DFT results

Compound, Symmetry, Case, Theory, Remark, Surface energy [J/m²], observed
TiMo2 (0 0 1) surface, No. 69, 6.6 Å slab, PBE, doubtful: it includes the strain energy of another functional's geometry, 2.63, -
CoWP, Pnma, "(010) surface, 3.7 Å film", MACE-MPA-0 (machine-learned potential), -, 2.23, -
B1 indium nitride (0 0 1) surface, -, 9.3 Å slab, PBEsol, -, 0.92, -
SrNi2As2, I4/mmm, "(101) surface, 7.6 Å film", PBEsol, -, 0.88, -
TiTaGe2Si2 (1 0 0) surface, No. 5, 8.5 Å slab, r2SCAN, -, 1.73, -
hcp platinum (10-10) surface, No. 194, 12.0 Å slab, PBE, -, 1.03, Pt (Fm-3m): mean surface energy 2.28 J/m² (solid at melting point)
AuAg3 (0001) surface, No. 194, 11.8 Å slab, revPBE, doubtful: it includes the strain energy of another functional's geometry, 0.54, -
β-pentalithium aluminate (0 1 0) surface, -, 12.8 Å slab, PBEsol, -, 1.03, -
GaAlNAs (11-20) surface, No. 156, 7.1 Å slab, r2SCAN, doubtful: it includes the strain energy of another functional's geometry, 0.19, -
Ni2PdSb4 (0 0 1) surface, No. 12, 10.6 Å slab, PET-OMat-S (machine-learned potential), -, 0.43, -
LiTiO2 (0 0 1) surface, No. 141, 6.3 Å slab, r2SCAN, -, 0.99, -
YSc2InN4 (1 0 0) surface, No. 139, 11.6 Å slab, PET-MAD-S 1.6 (machine-learned potential), -, 1.13, -